DFT results

Within DFT-r2SCAN, Tl4BSe3Cl in R3m is found to have a density of 6.67 g/cm³ and a cohesive energy of 3.14 eV/atom.
Ti3Ag7Ga2 in P4/mmm was studied in r²SCAN+rVV10, where its formation energy equals -0.17 eV/atom.
Within r²SCAN, of the electrons alone, at long wavelengths, Cu2TeS3 in Cc, #9 is found to have a birefringence of 0.332 and a refractive index of 3.468.
Within PBEsol, Reuss's bound at 300 K, In12PdY4 in Im-3m, #229 is found to have a Reuss bulk modulus at 300 K by PBEsol of 65 GPa.
BiPbAu in F-43m, #216 was studied in r²SCAN with spin-orbit coupling, where its mean spin splitting at the Fermi level in r2SCAN equals 110 meV.
Within DFT-HSE06, WVNaO6 in P-1, #2 is found to have a calculated least direct gap of 4.47 eV.
BeThGe in P63/mmc, #194 was studied in r²SCAN+rVV10, where its density equals 8.95 g/cm³, its energy above competing phases equals -98 meV/atom, its cohesive energy equals 5.49 eV/atom and its states at Fermi level equals 0.18 per eV per atom.
Within r²SCAN+rVV10, ZrBa2N2Cl2 in I4/mmm, #139 is found to have a lowest optical vibration of -160 cm⁻¹ and a highest vibration at Γ, with the longitudinal shift of 547 cm⁻¹.
MgLiSCl in Pmc21, #26 was studied in DFT-HSE06, where its calculated least direct gap equals 4.86 eV.
Within r²SCAN+rVV10, CaBeAs2 in P4/nmm is found to have a formation energy of -0.80 eV/atom.
Within DFT-r2SCAN, lithium aluminum sulfate in C2/m, #12 is found to have an electronic permittivity of 2.51, a lowest optical vibration of 65 cm⁻¹ and a highest vibration at Γ, with the longitudinal shift of 1351 cm⁻¹.
Within DFT-HSE06, CuMg2IBr4 in P21/m is found to have a calculated least direct gap of 3.24 eV.